Calculated properties

zircon-type BNbO<sub>4</sub> by DFT-HSE06 => calculated smallest direct gap 4.33 eV, volumetric mass density 5.29 g/cm3, ΔE vs. competing phases -27 meV atom⁻¹ [measured: density = 5.27 g/cm³ (zircon type, X-ray density)]
Mg<sub>3</sub>MoO<sub>6</sub> (space group R-3) by derived from HSE06, and from the study of self-trapping (r2SCAN, with the carrier's self-interaction removed), with any spin-orbit correction => calculated bandgap with any SOC correction, minus the depth of the electron polaron level 2.16 eV
Fe3Ni (space group Fm-3m) by DFT-r2SCAN => volumetric mass density 8.12 g/cm3, ΔE vs. competing phases 27 meV atom⁻¹, cohesive energy E<sub>c</sub> 4.70 eV per atom, total density of states (TDOS) at E<sub>F</sub> 0.69 per eV per atom
In3CrO6 (space group R-3) by r2SCAN+U => volumetric mass density 6.68 g/cm3, ΔE vs. competing phases 13 meV atom⁻¹
Sr3Ge2O7 (space group I4/mmm) by DFT-r2SCAN => volumetric mass density 5.93 g/cm3, ΔE vs. competing phases 76 meV atom⁻¹, cohesive energy E<sub>c</sub> 5.33 eV per atom
(211) Rh<sub>4</sub>SrZn<sub>8</sub> surface (space group I4/mmm) by DFT-r2SCAN => surface energy γ 1.34 J m-2
Ba3InAs3 (space group Pnma), temperature: 300 by Boltzmann equation in PET-MAD, on a structure that the potential relaxed and DFT didn't => MLIP-BTE ⟨κ<sub>lat</sub>⟩ at 300 K 0.98 W/m·K, lattice thermal conductivity along the most conductive direction at 300 K from the Boltzmann transport equation with a machine-learned potential 1.66 W/m·K, lattice thermal conductivity along the least conductive direction at 300 K (BTE, machine-learned potential) 0.60 W/m·K, lattice thermal conductivity anisotropy ratio κ<sub>max</sub>/κ<sub>min</sub> at 300 K (BTE, machine-learned potential) 2.75, MLIP-BTE average κ<sub>lat</sub> at 300 K with no isotope scattering 0.98 W/m·K, mean frequency-normalised phonon linewidth at 300 K from MLIP-based Boltzmann transport 2.20 %
CaO<sub>3</sub>Pt (space group Cmcm) by DFT-HSE06 => net spin moment 0.00 μ_B/atom
ordered Ga<sub>0.2</sub>Al<sub>0.8</sub>Sb (space group R3m) by r2SCAN+rVV10 => shear modulus of elasticity 33 GPa, elastic modulus 82 GPa
Bi<sub>8</sub>Ca<sub>8</sub>Se<sub>32</sub>TiY<sub>7</sub> (space group C2/m) by HSEsol => calculated band gap 1.53 eV
(100) ordered In<sub>0.75</sub>Ga<sub>0.25</sub>Sb surface (space group P-43m) by r2SCAN+rVV10 => surface energy γ 0.71 J m-2
CuMnO2 (space group C2/m) by r2SCAN+U => volumetric mass density 5.39 g/cm3, ΔE vs. competing phases -27 meV atom⁻¹ [measured: density = 5.3 g/cm³ (crednerite)]
(211) Hf<sub>2</sub>N surface (space group P4<sub>2</sub>/mnm) by DFT-r2SCAN => surface energy γ 2.43 J m-2
ordered SnTe<sub>0.25</sub>S<sub>0.75</sub> (space group Pm) by DFT-HSE06 => calculated smallest direct gap 1.11 eV
KO<sub>4</sub>Ru (space group I4<sub>1</sub>/a) by DFT-r2SCAN => formation enthalpy -1.23 eV per atom
N<sub>2</sub>O<sub>11</sub>Sr<sub>2</sub>Ti<sub>6</sub> (space group Cm) by the study of doping limits (r2SCAN, against HSE06's band edges) => n-type Fermi-level pinning position below the conduction band edge 0.70 eV, E<sub>pin</sub>(p-type) − E<sub>VBM</sub> 2.60 eV, min(n-type doping limit below CBM, p-type doping limit above VBM) 0.70 eV